First-principles data

SevenNet-l3i5 (machine-learned potential) predicts that CsK2YNb2O8 (P-3m1) (remark: doubtful: the cell and its end members may not have kept one structure) has an enthalpy of mixing ΔH_mix from the P-3m1 end members K3YNb2O8 and Cs3YNb2O8 of -14.46 meV atom⁻¹.